InGaZnO$_4$ (amorphous, quench rate = 270 K/ps), O atom (bonded to 1 In and 2 Ga at 1.85 to 2.24 Å), defect-free, melt-quenched sample 8 / HSE06 on r²SCAN geometries (remark: such values missed their lab check; a learned potential made the glass) / ¹⁷O QCC (C_Q): 5.42 MHz